Crystal & Space group & System & Functional & Result \\
\hline
monoclinic FeKSe$_2$ & C2 & - & DFT-r2SCAN & a-axis length 7.364 Å; length of lattice vector b 11.78 Å; unit-cell edge length c 5.665 Å \\
Ge5Si3 & Cm & - & DFT-PBEsol & a-axis length 13.10 Å; length of lattice vector b 3.951 Å; unit-cell edge length c 6.842 Å \\
trigonal BaBi$_2$Mg$_2$ & P$\bar{3}$m1 & In-on-Mg substitution ($\mathrm{In_{Mg}}$), 16.7% In doping, +1.5% biaxial strain in the (0001) plane & DFT-PBE & a-axis length 4.993 Å; unit-cell edge length c 8.262 Å; average distance from the dopant site to its 4 nearest neighbors 3.102 Å; atomic volume change ΔΩ/Ω$_0$ 0.003 % \\
α-trisilicon tetranitride & - & Ga-on-Si substitution ($\mathrm{Ga_{Si}}$) (site 1 of 2), substitution level 1/12 & DFT-PBEsol & a-axis length 7.848 Å; unit-cell edge length c 5.654 Å; average distance from the dopant site to its 4 nearest neighbors 1.878 Å; atomic volume change ΔΩ/Ω$_0$ 2.108 % \\
Ga2AlAsSb2 & P3m1 & Si substituting for Al, 1 in 4 & DFT-r2SCAN & a-axis length 4.257 Å; unit-cell edge length c 10.35 Å; average distance from the dopant site to its 4 nearest neighbors 2.562 Å; atomic volume change ΔΩ/Ω$_0$ 0.062 % \\
tetragonal AlInP$_2$ & P$\bar{4}$m2 & Sn-on-In substitution ($\mathrm{Sn_{In}}$), 25% Sn doping & DFT-PBEsol & a-axis length 3.999 Å; unit-cell edge length c 5.728 Å; average distance from the dopant site to its 4 nearest neighbors 2.573 Å; atomic volume change ΔΩ/Ω$_0$ 0.729 % \\
In4N3P & Pmm2 & Hg substituting for In (next to 4 N), 6.25% Hg & DFT-r2SCAN & a-axis length 3.630 Å; length of lattice vector b 7.478 Å; unit-cell edge length c 5.272 Å; average distance from the dopant site to its 4 nearest neighbors 2.356 Å; atomic volume change ΔΩ/Ω$_0$ 0.724 % \\
cubic KPb$_2$ & Fd$\bar{3}$m & - & DFT-PBE & a-axis length 9.586 Å \\
monoclinic MoSSe & Pm & I-on-Se substitution ($\mathrm{I_{Se}}$) (site 2 of 4), substitution level 1/8 & PBE+D3(BJ) & a-axis length 5.577 Å; length of lattice vector b 3.221 Å; unit-cell edge length c 12.55 Å; average distance from the dopant site to its 3 nearest neighbors 2.760 Å; atomic volume change ΔΩ/Ω$_0$ 1.618 % \\
trigonal AgMgY & P31m & Ca-on-Y substitution ($\mathrm{Ca_{Y}}$), substitution level 1/9 & DFT-r2SCAN & a-axis length 7.608 Å; unit-cell edge length c 4.235 Å; average distance from the dopant site to its 11 nearest neighbors 3.311 Å; atomic volume change ΔΩ/Ω$_0$ 0.574 % \\
cubic CdLi$_2$Pd & Fm$\bar{3}$m & - & DFT-r2SCAN & a-axis length 6.204 Å \\
hexagonal AlSc$_2$ & P6$_3$/mmc & Ga-on-Al substitution ($\mathrm{Ga_{Al}}$), substitution level 1/12 & DFT-r2SCAN & a-axis length 4.885 Å; unit-cell edge length c 6.164 Å; average distance from the dopant site to its 11 nearest neighbors 3.084 Å; atomic volume change ΔΩ/Ω$_0$ -0.343 % \\